When Mg19Sn2In3 in P1 (close pair) is calculated with DFT (r2SCAN), the shortest Sn···Sn pair distance d_min is 3.339 angstrom.